First-principles data

DFT-r2SCAN predicts that a (101)-oriented PbFCl-type NdSeF surface (terminated by Se over F, from the bulk band edges) (remark: 4f levels left out) has an electron affinity of 4.52 eV.

r2SCAN+rVV10 predicts that a (001)-oriented Ba5 O1 Sb2 Se1 surface (P4/mmm, #123) (terminated by Ba over Sb, from the bulk band edges) has an electron affinity of 2.30 eV.

DFT-r2SCAN predicts that a (001)-oriented ordered MgSe₀.₂S₀.₈ surface (I4/mmm, #139) (terminated by MgS over MgS, MgS and MgS, from the bulk band edges) has an electron affinity of 2.20 eV.

DFT-HSE06 predicts that a (0001)-oriented Mg3 O11 Ta6 surface (P3̄m1, #164) (terminated by Mg over Mg and 3 O, from the bulk band edges) has an electron affinity of 2.64 eV.

DFT-HSE06 predicts that a (110)-oriented As4 Cd1 Ge1 In2 surface (I4̄2m, #121) (terminated by CdGeAs₂ over As, from the bulk band edges) has an electron affinity of 4.80 eV.

r2SCAN+U gives a (100)-oriented Co1 O6 Ru1 Sr3 surface (C2/c, #15) (terminated by O over Sr, from the bulk band edges) an electron affinity of 3.34 eV.

DFT-HSE06 predicts that a (001)-oriented chalcopyrite In₀.₅Al₀.₅As surface (terminated by a half layer of InAl over 2 As, from the bulk band edges) has an electron affinity of 3.55 eV.

DFT-HSE06 predicts that a (011)-oriented Ba1 Mn3 O12 P3 surface (Imma, #74) (terminated by a half layer of MnO₄ over 2 Mn, from the bulk band edges) has an electron affinity of 5.17 eV.

DFT-HSE06 gives a (001)-oriented alpha-PbO2-type ZnF₂ surface (terminated by F over Zn, from the bulk band edges) an electron affinity of 3.94 eV.

DFT-HSE06 predicts that a (0001)-oriented C18 La11 Mn3 surface (R3̄, #148) (terminated by La over La₉Mn₃C₁₈, from the bulk band edges) has an electron affinity of 2.13 eV.

DFT-HSE06 predicts that a (110)-oriented As2 Gd1 K3 S8 surface (C2/c, #15) (terminated by K over As, from the bulk band edges) has an electron affinity of 3.43 eV.

DFT-r2SCAN gives the (021) surface of Ca3SiN3F (C2/c) (ending in half a plane of Ca2N2 over Ca, from the bulk band edges) an electron affinity of 0.06 eV.